Simulation summary

Formula & Symmetry & Theory & Maximum polar LO phonon wavenumber [1/cm] & measured \\
\hline
zinc-blende CdSe & F-43m & r2SCAN and r2SCAN+rVV10 & 206 & zone-centre LO phonon = 209 cm⁻¹ (zincblende, 300 K) \\
Ag$_2$GeSTe$_2$ & Cmc2$_1$ & r2SCAN and r2SCAN+rVV10 & 337 & - \\
FeO$_4$Ru & P2$_1$/c & r2SCAN+U and HSE06 & 781 & - \\
melilite-type Be$_2$Er$_2$GeO$_7$ & - & r²SCAN & 1030 & - \\
EuLi$_2$O$_4$Si & P3$_1$21 & PBEsol+U & 946 & - \\
Al$_3$GaN$_4$ & Pmn2$_1$ & r²SCAN & 888 & - \\
Al$_7$GaO$_{12}$ & R-3 & r²SCAN & 883 & - \\
Co$_2$H$_3$O$_9$P$_3$Pb & Cm & r2SCAN+U and HSE06 & 2553 & - \\